Calculated properties

Crystal & Space group & Theory & Remark & Energy of mixing from MgCdCl2 and MgZnCl2 in the R-3m structure [meV/atom] \\
\hline
Mg3Zn2CdCl6 & C2/m & LDA & doubtful: it includes the strain energy of another functional's geometry & -11.06 \\